Simulation summary

Compound & Symmetry & System & Theory & Minimum optical phonon frequency ω$_{min}$ at the Γ point (imaginary modes negative) [cm^-1] \\
\hline
CdZnTe$_2$ & P3m1, #156 & biaxial ε$_∥$ = +1.5%, (0001) plane & PBEsol & 33.22 \\
CsGeI$_2$Br & Pmmm, #47 & biaxial ε$_∥$ = -1%, (001) plane & PBE & -106.9 \\